Computed values

crystal & space group & case & method & remark & result \\
\hline
Pt2AuCu & P4/mmm & on the lattice of Ni2AuCu & DFT-r2SCAN & - & N(E) within ~0.2 eV of EF 0.683 states/eV per atom; avg. Fermi velocity vF 5.268 10⁵ m/s \\
B2 YZn & - & at 1 GPa & DFT (LDA) & - & N(E) within ~0.2 eV of EF 1.182 states/eV per atom; avg. Fermi velocity vF 2.714 10⁵ m/s \\
Cs2Ga2As2O & C2/m & +6.75% shear strain between [100] and [010] & SevenNet-l3i5 (machine-learned potential) & without LO-TO splitting & highest Γ-point phonon frequency 437 cm-1 \\
tetragonal InBSb2 & P-4m2 & -0.8% uniaxial strain along [001] & DFT-PBEsol & - & volume 25.3 Å3/atom \\
tetragonal SrHfNiAs2 & I-4m2 & on the lattice of SrTiNiAs2 & DFT-r2SCAN & - & N(E) within ~0.2 eV of EF 0.079 states/eV per atom \\
rhombohedral Zr3S2Se4 & R3 & +2% uniaxial strain along [0001], other dimensions held & r²SCAN+D3(BJ) & - & E(ε) − E(0) 1.018 meV per atom; uniaxial stress σ (positive in tension) 0.627 GPa \\
tetragonal ordered In0.8Ga0.2P & I-4 & - & DFT-PBEsol & - & ΔEf -0.24 eV atom⁻¹ \\
Li4NI & R-3m & - & DFT-PBEsol & - & isotropic shear modulus μ (Hill approximation) 23.29 GPa; isotropic Young's modulus in the Voigt–Reuss–Hill (VRH) scheme 57.71 GPa; elastic constant C11 70.48 GPa; elastic constant C12 29.65 GPa; elastic constant C13 16.06 GPa \\